- NaCuCdS2 in P3m1, at 6 GPa: DFT-r2SCAN (remark: doubtful) directionally averaged hole effective mass (harmonic mean) 0.389 mₑ
- B6As5Sb in Cm, -2% biaxial strain in the (001) plane: GFN1-xTB (tight binding) directionally averaged hole effective mass (harmonic mean) 0.204 mₑ, strain energy per atom 11.31 meV per atom, average in-plane stress (tensile positive) -6.893 GPa
- InAlPAs in P3m1: BLYP directionally averaged hole effective mass (harmonic mean) 0.094 mₑ
- ordered Ga0.875Al0.125S in P3m1: DFT (LDA) directionally averaged hole effective mass (harmonic mean) 0.487 mₑ
- Ca3CdO4 in Pmmm: DFT-PBEsol (remark: doubtful) directionally averaged hole effective mass (harmonic mean) 1.032 mₑ
- PF3 in Ama2: HSE06+D3 (remark: doubtful) directionally averaged hole effective mass (harmonic mean) 4.899 mₑ
- NaGaSTe in Ima2, at 4.5 gigapascals: TASK directionally averaged hole effective mass (harmonic mean) 0.725 mₑ
- Kr in Fm-3m: r2SCAN+D3(BJ) (remark: doubtful) directionally averaged hole effective mass (harmonic mean) 2.061 mₑ
- Ba2SeH2 in I4/mmm, uniaxial [100] strain of +0.8%: DFT-PBEsol (remark: doubtful: two programs disagree under PBEsol) directionally averaged hole effective mass (harmonic mean) 1.623 mₑ
- SrLiSb in P6_3/mmc: optPBE-vdW directionally averaged hole effective mass (harmonic mean) 0.207 mₑ, arithmetic mean of the Voigt and Reuss shear moduli 27.91 GPa, isotropic Young's modulus in the Voigt–Reuss–Hill (VRH) scheme 65.72 GPa, stiffness matrix element C11 80.15 GPa, stiffness matrix element C12 14.40 GPa
- CO2-III, +2.4% uniaxial deformation along [100], cell otherwise fixed: r2SCAN+D3(BJ) directionally averaged hole effective mass (harmonic mean) 2.835 mₑ, strain energy per atom -0.176 meV per atom, tension-positive uniaxial stress 0.411 GPa
- ScInS2 in P6_3/mmc: DFT-PBEsol (remark: doubtful: the gap is so narrow that the bands may be inverted) directionally averaged hole effective mass (harmonic mean) 0.253 mₑ
- HgTl2PbBr4 in C2/m, (100) plane strained biaxially by -1.5%: GLLB-SC directionally averaged hole effective mass (harmonic mean) 0.556 mₑ
- CuAgGa2S3Te in Cm: MS2 (remark: doubtful) directionally averaged hole effective mass (harmonic mean) 0.296 mₑ
- Rb2LaInTe4 in P2/m: MS1 directionally averaged hole effective mass (harmonic mean) 0.430 mₑ
- CsAuS2 in Cmcm: DFT-PBEsol directionally averaged hole effective mass (harmonic mean) 1.016 mₑ
- InGaSSe in Pmn2_1, (001) plane strained biaxially by -1%: DFT-r2SCAN directionally averaged hole effective mass (harmonic mean) 0.656 mₑ, strain energy per atom 1.113 meV per atom, average in-plane stress (tensile positive) -0.619 GPa
- InLiO2 in P6_3/mmc, same cell size and shape as YLiO2: DFT (LDA) (remark: doubtful) directionally averaged hole effective mass (harmonic mean) 1.933 mₑ
- NaMg4PAs2 in P4/mmm: DFT-r2SCAN (remark: doubtful) directionally averaged hole effective mass (harmonic mean) 0.527 mₑ
- V2OH2F2 in C2/c, +3.6% shear strain between [010] and [001]: optB88-vdW (remark: doubtful) directionally averaged hole effective mass (harmonic mean) 4.081 mₑ
- Hf2ZrSnS8 in P1: r2SCAN+D3(BJ) directionally averaged hole effective mass (harmonic mean) 0.868 mₑ
- CSe2 in Pa-3, at 2 gigapascals: MS-PBEl directionally averaged hole effective mass (harmonic mean) 0.880 mₑ
- CH2N4 in P1: r2SCAN+D3(BJ) (remark: doubtful) directionally averaged hole effective mass (harmonic mean) 2.363 mₑ
- La4PdO7 in C2/m, uniaxial [100] strain of -1.5%: DFT-PBEsol directionally averaged hole effective mass (harmonic mean) 1.913 mₑ, strain energy per atom 1.870 meV per atom, tension-positive uniaxial stress -2.597 GPa
- Sr3Bi2O4Te2 in R-3m: rVV10 directionally averaged hole effective mass (harmonic mean) 0.221 mₑ
- Ba3ZnN2O in P4/mmm: MS-B86bl (remark: doubtful) directionally averaged hole effective mass (harmonic mean) 0.683 mₑ
- In5As3S3 in Pmm2: PBEsol+D3(BJ) (remark: doubtful: the gap is so narrow that the bands may be inverted) directionally averaged hole effective mass (harmonic mean) 0.094 mₑ
- YAgSSe in P2_1, at 8 gigapascals: AM05 directionally averaged hole effective mass (harmonic mean) 0.405 mₑ
- GaSbAl4N2P4 in Cm: DFT (LDA) directionally averaged hole effective mass (harmonic mean) 0.811 mₑ
- BaBi2HfO6 in R3, applied [0001]–[1-100] shear of +0.75%: DFT-PBEsol (remark: doubtful) directionally averaged hole effective mass (harmonic mean) 1.774 mₑ
- HgCoC4N4Se4 in I-4, +0.8% biaxial strain in the (001) plane: HISS directionally averaged hole effective mass (harmonic mean) 2.536 mₑ, highest spin moment of any atom 2.623 μB
- C14H16Cl2N2O6 in P-1, at 4 gigapascals: rVV10 (remark: doubtful: the cell isn't fully relaxed) directionally averaged hole effective mass (harmonic mean) 3.379 mₑ